Simulation summary

According to HSE06, an As vacancy near the interface of Al2O3 on In0.5Ga0.5As(110) (9.1 Å into the In0.5Ga0.5As from interface 2, the lower (110) face of In0.5Ga0.5As against Al2O3, at a site bonded to 2 Ga + 2 In) (remark: one site in one model; a metastable level; this method missed its lab check; includes rebonding) has a vertical trap level above E_V of In0.5Ga0.5As, charge state 0 → -1 of 1.18 eV, a reorganization energy in the final charge state, q = 0 → -1 of 0.68 eV and a mass-weighted distortion ΔQ (0/-1) of 18.8 amu^½ Å.